Calculated properties

Within HSE06 on r2SCAN geometries, a Ga atom (bonded to 6 O; 3.44 Å from the defect) at an O vacancy (charge +2; the missing O was bonded to 2 In and 2 Ga; nearest metals Ga at 2.2 Å, In at 2.6 Å, In at 2.7 Å, Ga at 2.7 Å and Ga at 3.4 Å) in non-crystalline In-Ga oxide of metal composition In:Ga = 2:1 (remark: such values missed their lab check; a learned potential made the glass) is found to have a ⁷¹Ga C_Q of 19.0 MHz.
Within r2SCAN+rVV10, (ethylcyclopentadienyl)(pyrrolyl)ruthenium adsorbed on amorphous HfO₂ with 6.7 OH per 100 Å² of surface (1.19 nm² cell) (remark: one patch of a glass that a learned potential made) is found to have a Δμ per cell on adsorption (positive for positive end outward) of 0.34 e Å, a ZPE correction to the adsorption energy of 0.05 eV and an entropy change on adsorption (harmonic approximation, 250 °C, 1 bar) of -206 J/(mol K).
Within LDA, Zr-substituted rutile TiO₂ (1 Zr_Ti per 8-f.u. cell) ((001) film at -2% biaxial strain, space group C2, the ideal rutile cell's axes a ≤ b, single domain at 0 K and fixed strain) (remark: the same calculation in r2SCAN+rVV10 missed its lab check; functionals disagree on whether it's polar; the cell is polar, so this may be a frozen ferroelectric's response; undoped rutile TiO2 comes out much too soft) is found to have a relative permittivity normal to the film between −1 and +1 MV/cm of 189, an out-of-plane induced polarization at 1 MV/cm of 16.61 μC cm⁻² and a stored energy density at an out-of-plane field of 1 MV/cm of 7.60 J/cm³.
Within r2SCAN-D4//ωB97X-D3(BJ), the gas-phase dissociative ionization e⁻ + CrO2H2 → CrO2H + H⁺ + 2 e⁻ (remark: not checked against measurements; the double hybrid and the other functionals disagree) is found to have a thermodynamic threshold energy at 0 K of 15.95 eV.
Within LDA + Kubo-Greenwood on PBEsol geometries, Al₃Ir (amorphous) (melt-quenched, atoms at rest) (remark: the same calculation in r2SCAN missed its lab check on glasses; a learned potential made the glass) is found to have a residual resistivity ρ_0 of 210 μΩ·cm.
Within HSE06 on r2SCAN geometries (VASP), As on P's site at the coherent twin boundary on (111) in InP (F-43m) (a rotation twin, charge 0, relative to its site in the bulk) (remark: not checked against measurements) is found to have an E_site at d = 1.3 Å from the fault center (cation-face side, hexagonal layer) of 0.000 eV and an E_site (cubic stacking, 2.1 Å from the fault midplane toward the anion face) of 0.001 eV.
Li on Si's site in 3C-SiC (F-43m) (neutral, 3 unpaired electrons) was studied in HSE (remark: from a small supercell, whose images affect the defect strongly), where its on-site IFC of Li (softest axis) equals 5.1 eV/Å², its intermediate principal value of the onsite force-constant tensor Φ_ii of the lithium atom equals 5.2 eV/Å² and its largest eigenvalue of the on-site force-constant matrix of Li equals 5.2 eV/Å².
gaseous AlBrI2⁻ (doublet, anion of: bromodiiodoaluminium) was studied in ωB97X-D3(BJ), where its harmonic frequency ω_1 (of 6 modes, lowest first) equals 58 cm-1, its harmonic frequency ω_2 (of 6 modes, lowest first) equals 66 cm-1, its harmonic frequency ω_3 (of 6 modes, lowest first) equals 101 cm-1, its harmonic frequency ω_4 (of 6 modes, lowest first) equals 268 cm-1, its harmonic frequency ω_5 (of 6 modes, lowest first) equals 332 cm-1 and its harmonic frequency ω_6 (of 6 modes, lowest first) equals 366 cm-1.
Within GGA-PBEsol, S in place of Ni at the Σ = 5 (210) symmetric tilt grain boundary (tilt axis [001]) in fluorite NiSi₂ (one solute atom per 1.30 nm²) (remark: not checked against measurements; the cut leaves faces that lie above the crystal's plain ones) is found to have a free-surface minus interface segregation energy per solute atom (Rice-Wang, negative = embrittling), with the most stable site on either fracture surface of -2.28 eV.
SnO₂ (P42/mnm) heavily doped with Nb to 1.7×10²¹ cm⁻³ (6.25% substitution of Sn) (periodic array of neutral dopants, at the undoped r2SCAN lattice, no spin-orbit coupling) was studied in HSE06 on r2SCAN geometries (remark: not checked against measurements), where its doping-induced conduction band edge shift ΔE_c for the lowest split level (majority spin) equals 0.021 eV, its spectral weight of the lowest level arising from conduction-band-edge splitting in the majority-spin channel equals 15 %, its doping-induced shift of the second-lowest sublevel of the split conduction band edge (majority spin) equals 0.282 eV and its spectral weight of the second-lowest level into which the conduction band edge splits (majority spin) equals 78 %.
Within one-shot HSE06 on r2SCAN+rVV10 orbitals and geometries, a T-phase (P42/nmc) Hf₀.₅Zr₀.₅O₂ (001) film with 6 layers of metal ions and vacuum on both sides (indexed on a 3.6 × 3.6 × 5.2 Å cell, Hf and Zr in alternate planes, 2×1 cell, bare) (remark: not checked against measurements; it may have no barrier to the lower form; only metastable; the k-mesh can miss a band edge) is found to have an electron affinity measured from the bulk E_C to the mean of the two surface vacuum levels of 2.90 eV.
Within rev-vdW-DF2, Ru(acac)(CO)2 adsorbed on Ru/Si-terminated CsCl-type RuSi(110) (acac: acetylacetonate) is found to have a Bader net charge Q_ads of -0.72 e, a change in work function due to adsorption of one adsorbate per 1.7 nm² of -0.31 eV and a highest harmonic wavenumber of the adsorbate of 3058 cm-1.
aqueous Hf-O scission with HCl as the etching species (Hf(OH)₃-OHf(OH)₃ cluster for HfO₂) (3 further explicit waters, etchant at 1 mol/L, its parts already together, a path on which the metal first binds the new group) was studied in ωB97M-V/SMD//B3LYP-D4 (remark: this method missed its lab check; the metal has fewer neighbors than in many solids, so may react far more easily than its film; the metal may hold too few waters; ωB97M-V's barriers on metals are below measured ones; forms with a further bridge, which can be much lower, were left out), where its Δ‡G at 25 °C (greatest increase from the reactants or any preceding local minimum) equals 57.1 kJ mol⁻¹ and its log10 of the Eyring rate constant per bond (s⁻¹) at 25 °C and 1 M preassociated etchant equals 2.8.
aqueous Ge-Si scission with NH₃ as the etching species (GeH₂(SiH₃)-SiH₃ cluster for SiGe) (3 further explicit waters, etchant at 1 mol/L, direct path with no adduct) was studied in ωB97M-V/SMD//B3LYP-D4 (remark: this method missed its lab check; the change with temperature is unreliable; ωB97M-V's barriers for Ge and SiGe are far above those from measured etch rates), where its Δ‡G at 80 °C (greatest increase from the reactants or any preceding local minimum) equals 186.3 kJ mol⁻¹ and its log10 of the per-bond transition state theory rate in s⁻¹ at 80 °C in 1 M etchant equals -14.7.
Germanium at the nitrogen position (Ge_N) in GaN (charge +1, spin 1, about C3v symmetry, nucleus: Ga with 3 N at 1.90 to 1.92 Å and 1 Ge at 2.35 Å, 2.35 Å from the atom with the most spin, mean of 3 alike) was studied in DD-PBE0 on HSE06 geometries (remark: the isotropic part lacks core polarization), where its isotropic hf interaction constant a of ⁶⁹Ga equals 19.5 MHz and its ⁶⁹Ga anisotropic hyperfine parameter b (A∥ = a + 2b) equals 26.7 MHz.
Sodium in an interstitial position (Naᵢ) in AlAs was studied in HSE, where its nearest-neighbour distance d_NN of Na (neighbour: Al), charge +1 equals 2.64 Å.
Al(CH3CH(CH3)O)(N(CH3)2)2 adsorbed on Al-terminated γ-TiAl(110) was studied in r2SCAN+rVV10//rev-vdW-DF2 (remark: the same calculation in rev-vdW-DF2 missed its lab check; the slab's lower magnetic state isn't used), where its adsorbate binding energy (negative = attractive) equals -3.36 eV and its formation energy relative to Al(s), CH₄(g), H₂O(g), NH₃(g) and H₂(g) equals 2.07 eV.
AlH3(NMe3) adsorbed on bare NiSi(010), in the setting Pnma, whose b is the shortest axis (coverage 0.89 per nm², intact) was studied in r2SCAN+rVV10 (remark: the thin slab distorts; the surface is metastable, as it has a lower form; at best metastable, as a reacted form is lower in r2SCAN+rVV10), where its sum of the net atomic Bader charges over the adsorbate equals 0.29 e and its ΔΦ_ads equals -2.12 eV.
The bound Ar–vacancy pair, with the vacancy on the Ru site, in RuAl (Pm3̄m) was studied in r²SCAN (remark: not checked against measurements; the small cell strains the interstitial, raising its energy), where its log10 of the vacancy concentration per host atom required to trap 50% of the Ar at 100 °C equals -80.5, its log10 of the vacancy concentration per host atom required to trap 50% of the Ar at 400 °C equals -44.6 and its log10 of the vacancy concentration per host atom required to trap 50% of the Ar at 800 °C equals -27.9.
the gas-phase electron-impact dissociative ionization CH₂FBr + e⁻ → Br⁺ + CH₂F + 2e⁻ was studied in B2GP-PLYP-D3(BJ)//ωB97X-D3(BJ) (remark: this method's mean absolute error is over its lab check's limit), where its thermodynamic threshold energy at 0 K equals 14.50 eV.
Within ωB97M-V/SMD//B3LYP-D4, the eighth transition state in the aqueous cleavage of the Si-N bond of Si(NHSiH3)2F-NHSiH3 (a cluster model of silicon nitride) by water (helped by H3PO4) (3 further explicit waters, etchant at 1 mol/L, associative path; at this point: Si-N breaks) is found to have a Wiberg bond index (WBI) for the Si-N bond to the departing group of 0.16, a net atomic charge of the silicon centre from intrinsic atomic orbitals of 1.85 e and an IAO charge on the leaving N of -0.99 e.
Cl⁻ production by DEA to gas-phase CFClBr₂ with CFBr₂ as the neutral fragment was studied in r2SCAN-D4//ωB97X-D3(BJ) (remark: not checked against measurements), where its thermodynamic threshold energy at 0 K equals -0.55 eV.
the gas-phase dissociation TeMe(NCO) → Te(NCO) + CH3 was studied in r2SCAN-D4//ωB97X-D3(BJ) (remark: not checked against measurements), where its bond dissociation energy at 0 K equals 2.05 eV.
Interstitial F in Cu (Fm-3m) (under 1 bar each of HF and H2, if no compound forms) was studied in RPBE on rescaled r2SCAN geometries (remark: not checked against measurements), where its base-10 logarithm of the solid solubility of fluorine at 100 °C in atoms per matrix atom equals -45.8, its base-10 logarithm of the solid solubility of fluorine at 400 °C in atoms per matrix atom equals -27.3 and its base-10 logarithm of the solid solubility of fluorine at 800 °C in atoms per matrix atom equals -18.6.